Crystal & Symmetry & System & Method & Remark & Result & lab value \\
\hline
Si substitutional at the Mo site of freestanding single-layer MoSi2N4 & - & - & rev-vdW-DF2 & such values missed their lab check & (−1/−2) double acceptor level above the valence band 1.61 eV; (−1/−2) double acceptor level below the conduction band 0.15 eV; Fermi-level position of the -1/-2 charge-state transition, with the vacuum level as zero -3.97 eV & - \\
barium interstitial in amorphous SiO2 & - & mean of per-cell minimum-energy sites & r2SCAN meta-GGA & not checked against measurements; a learned potential made the glass; a charge between them is left out, as it didn't stay on the guest & (+2/0) transition level above the valence band 4.21 eV & - \\
ordered InAs0.25P0.75 & P-43m & Al at an interstitial site (Al_{i}), chemically ordered alloy & DD-RSH-CAM & a lower state may be missing; this method missed its lab check & (+3/+2) triple donor level above the valence band 0.71 eV; (+3/+2) triple donor level below the conduction band 0.46 eV; (+2/+1) double donor level above the valence band 1.06 eV; (+2/+1) double donor level below the conduction band 0.12 eV & - \\
4H-silicon carbide & - & O dopant on a C site (O_{C}), at the h site of C, total magnetic moment 0 μ_B for q = +2 and 1 μ_B for q = +1 & HISS & this method missed its lab check & (+2/+1) double donor level above the valence band 2.45 eV; (+2/+1) double donor level below the conduction band 1.23 eV & - \\
quartz (silicon dioxide) & P3_221 & P dopant on an O site (P_{O}) & DD-RSH-CAM & the host's gap may be too wide; this method missed its lab check & acceptor ionization energy (0/−1) 7.05 eV; (0/−1) acceptor level below the conduction band 3.87 eV & - \\
wurtzite gallium(III) nitride & P6_3mc & Si dopant on a Ga site (Si_{Ga}) & r2SCAN with HSE06 band edges + a hydrogenic model with r2SCAN's band mass & the host's gap may be too narrow; this method missed its lab check & (+1/0) donor level above the valence band 3.19 eV; donor ionization energy (+1/0) 0.03 eV & GaN (P63mc): defect level below the conduction band = 28.8 meV, or 0.0288 eV (for Si, donor, tentative impurity identification, optical measurements), defect level below the conduction band = 0.59 eV (for Si, deep Si-associated trap, not the shallow donor) \\
CdI2-type hafnium disulphide & - & Mo at an interstitial site (Mo_{i}) & HSE06 hybrid DFT & a lower state may be missing; a less sure level; less sure for a partly filled d or f shell; this method missed its lab check & (+3/+2) triple donor level above the valence band 0.83 eV; (+3/+2) triple donor level below the conduction band 1.01 eV & - \\
free-standing 2H-WS2 monolayer with Nb at the S site & - & - & r2SCAN+rVV10 & such values missed their lab check & (+1/0) donor level above the valence band 0.66 eV; donor ionization energy (+1/0) 1.31 eV; Fermi-level position of the +1/0 charge-state transition, with the vacuum level as zero -5.29 eV; acceptor ionization energy (0/−1) 2.12 eV; (0/−1) acceptor level below the conduction band -0.15 eV; Fermi-level position of the 0/-1 charge-state transition, with the vacuum level as zero -3.83 eV & - \\
ordered GeSe0.75S0.25 & P-1 & C dopant on a Se site (C_{Se}), ordered-alloy cell, site 2i, Ge coordination number 3, mean interatomic distance to these Ge atoms 2.57 Å & DD-RSH-CAM & may be too deep & (−1/−2) double acceptor level above the valence band 0.47 eV; (−1/−2) double acceptor level below the conduction band 0.96 eV & - \\
m-zirconium oxide & - & Ge dopant on a Zr site (Ge_{Zr}), total magnetic moment 1 μB for q = -1 and 0 μB for q = -2 & r2SCAN meta-GGA & one charge is never the lowest (negative U); this method missed its lab check & (−1/−2) double acceptor level above the valence band 2.83 eV; (−1/−2) double acceptor level below the conduction band 1.32 eV & - \\
interstitial O in amorphous In-Zn oxide (In:Zn = 2:1) & - & at a site where it rests at charge 0 as a peroxide ion, with O bonded to In at 2.17 Å, In at 2.18 Å, and O bonded to In at 2.14 Å, In at 2.26 Å & r2SCAN meta-GGA & a learned potential made the glass; not checked against measurements, and a related check on crystals missed; one site in one model & (0/−2) transition level above the valence band 0.47 eV & - \\
zincblende gallium(III) phosphide & - & Mg-H pair (Mg_{Ga}–H_{i}), global-minimum configuration found for each charge state & r2SCAN meta-GGA & the pair may not be bound; not checked against measurements & (0/−2) transition level above the valence band 1.48 eV; ∂(ε(0/-2) − E_VBM)/∂P -18 meV/GPa; d(EC − ET)/dp, 0/-2 level -1 meV/GPa & - \\
free-standing 2H-WTe2 monolayer with Zr at the W site & - & - & rev-vdW-DF2 & such values missed their lab check & acceptor ionization energy (0/−1) 0.40 eV; (0/−1) acceptor level below the conduction band 0.70 eV; Fermi-level position of the 0/-1 charge-state transition, with the vacuum level as zero -4.50 eV; (−1/−2) double acceptor level above the valence band 1.07 eV; (−1/−2) double acceptor level below the conduction band 0.03 eV; Fermi-level position of the -1/-2 charge-state transition, with the vacuum level as zero -3.83 eV & - \\
B4C (boron carbide) & Cm & Ni at an interstitial site (Ni_{i}) & G₀W₀@r2SCAN + r2SCAN relaxation energies & a lower state may be missing; less sure for a partly filled d or f shell; the host's gap may be too narrow; not converged with the cell's size; not checked against measurements & (+1/0) donor level above the valence band 1.13 eV & - \\
c-boron arsenide & - & Co dopant on a B site (Co_{B}) & HSE06 hybrid DFT & less sure for a partly filled d or f shell; a charge may not be stable; this method missed its lab check & (+1/0) donor level above the valence band 0.02 eV; donor ionization energy (+1/0) 1.80 eV & - \\
Ru interstitial in hydrogenated amorphous silicon carbonitride (a-SiCN:H, 21 at.% H) & - & mean of per-cell minimum-energy sites & DD-PBE0 on r2SCAN geometries & not checked against measurements; the glass is a bond-switching model; the guest binds to a flaw of the glass in some cells; an electronic state is unsure; charge or spin leaves the guest in some cells; inside a band & (+4/+3) transition level above the valence band -0.62 eV & - \\
ferroelectric LN & - & Ni at an interstitial site (Ni_{i}) & G₀W₀@r2SCAN + r2SCAN relaxation energies & a lower state may be missing; less sure for a partly filled d or f shell; a charge may not be stable; the host's gap is unsure; not converged with the cell's size; not checked against measurements & (+1/0) donor level above the valence band 4.27 eV & - \\
InAl7N8 & Cm & interstitial Ar, an ordered alloy & G₀W₀@r2SCAN + r2SCAN relaxation energies & the carriers may be the host's own; a lower state may be missing; the host's gap may be too narrow; not converged with the cell's size; not checked against measurements & (+1/0) donor level above the valence band 2.25 eV & - \\
hexagonal cadmium(II) sulfide & - & Ge dopant on a S site (Ge_{S}) & HSE06 hybrid DFT & - & (+4/+2) transition level above the valence band 0.77 eV; (+4/+2) transition level below the conduction band 1.46 eV; acceptor ionization energy (0/−1) 1.71 eV; (0/−1) acceptor level below the conduction band 0.52 eV & - \\
monoclinic hafnium dioxide & P2_1/c & Cu at an interstitial site (Cu_{i}), total magnetic moment 1 μB for q = 0 and 0 μB for q = -1 & DD-r2SCAN & one charge is never the lowest (negative U) & acceptor ionization energy (0/−1) 5.26 eV; (0/−1) acceptor level below the conduction band 1.32 eV & - \\
diamond-cubic Ge & Fd-3m & interstitial Fe & r2SCAN with HSE06 band edges & an unsure finite-size correction; a lower state may be missing; spin-orbit coupling matters here, and is left out; less sure for a partly filled d or f shell; this method missed its lab check & (+1/0) donor level above the valence band 0.46 eV; donor ionization energy (+1/0) 0.30 eV & - \\
ordered Ge0.25Si0.75 & P-4m2 & Cu at an interstitial site (Cu_{i}), chemically ordered alloy & HSE06 hybrid DFT & a lower state may be missing; a less sure level; may be too deep; less sure for a partly filled d or f shell; this method missed its lab check & (+1/0) donor level above the valence band 0.77 eV; donor ionization energy (+1/0) 0.16 eV & - \\
interstitial vanadium inside the layer in free-standing monolayer 2H-MoSe2 & - & - & HSE06 hybrid DFT & a charge is only barely stable; such values missed their lab check & acceptor ionization energy (0/−1) 1.92 eV; (0/−1) acceptor level below the conduction band 0.05 eV; Fermi-level position of the 0/-1 charge-state transition, with the vacuum level as zero -3.80 eV & - \\
one Sb interstitial in FSG (SiOF) with 7% F & - & mean of per-cell minimum-energy sites & DD-PBE0 on r2SCAN geometries & not checked against measurements; the glass is a bond-switching model & (+3/+2) triple donor level above the valence band 3.07 eV; (+2/+1) double donor level above the valence band 3.94 eV; (+1/0) donor level above the valence band 5.61 eV; acceptor ionization energy (0/−1) 8.60 eV & - \\
InGaZnO4 (IGZO) & P2/m & N-N pair (N_{O}–N_{O}), ordered cation arrangement, most stable geometry at each charge q & r2SCAN meta-GGA & the spin is unsure; its two charges lie on unlike sites or axes; not checked against measurements & (+2/+1) double donor level above the valence band 1.02 eV; ∂(ε(+2/+1) − E_VBM)/∂P -54 meV/GPa; d(EC − ET)/dp, +2/+1 level 74 meV/GPa & - \\
ordered Hf0.5Zr0.5O2 & Pc & Ag dopant on a Hf site (Ag_{Hf}), ordered phase of the alloy, minimum-energy defect configuration at each q & HSE06 hybrid DFT & not checked against measurements & (−2/−3) triple acceptor level above the valence band 2.81 eV; ∂(ε(-2/-3) − E_VBM)/∂P 43 meV/GPa; d(EC − ET)/dp, -2/-3 level -32 meV/GPa & - \\
extra Rh atom in organosilicate low-k glass (SiCOH) with one methyl group bonded to each Si & - & mean of per-cell minimum-energy sites & r2SCAN+rVV10 on r2SCAN geometries & not checked against measurements; the glass is a bond-switching model & (+2/+1) double donor level above the valence band 0.22 eV; (+1/0) donor level above the valence band 2.28 eV; acceptor ionization energy (0/−1) 4.27 eV & - \\
ordered Sc0.125Al0.875N & Cm & W dopant on a Sc site (W_{Sc}), chemically ordered alloy & HSE06 hybrid DFT & spin-orbit coupling matters here, and is left out; less sure for a partly filled d or f shell; a charge may not be stable; the host's gap may be too narrow & acceptor ionization energy (0/−1) 4.95 eV; (0/−1) acceptor level below the conduction band 0.43 eV; (−1/−2) double acceptor level above the valence band 5.00 eV; (−1/−2) double acceptor level below the conduction band 0.38 eV & - \\
an extra La atom in amorphous Si2N2O & - & mean over cells' lowest sites & r2SCAN meta-GGA & not checked against measurements; a learned potential made the glass; the guest binds to a flaw of the glass in some cells & (+3/+1) transition level above the valence band 0.64 eV & - \\
ruthenium interstitial in amorphous Ga2O3 & - & mean of per-cell minimum-energy sites & DD-PBE0 on r2SCAN geometries & not checked against measurements; a learned potential made the glass; charge or spin leaves the guest in some cells; an electronic state is unsure; a charge between them is left out, as it didn't stay on the guest & (+1/−1) transition level above the valence band 4.46 eV & - \\
N_O in amorphous In-Ga-Zn-O (In:Ga:Zn = 4:2:3) & - & on O site, pre-defect bond distances to Zn/In/In = 1.90/2.05/2.19 Å & r2SCAN meta-GGA & a learned potential made the glass; not checked against measurements, and a related check on crystals missed; one site in one model; may include the glass's own relaxation & (+1/−1) transition level above the valence band 0.81 eV & - \\
diamond cubic Si & Fd-3m & Cr on Si's site, net spin 2 μB at charge 0 and 3 μB at charge -1 & HISS & may be a broken-symmetry spin state; this method missed its lab check & acceptor ionization energy (0/−1) 1.04 eV; (0/−1) acceptor level below the conduction band 0.38 eV & - \\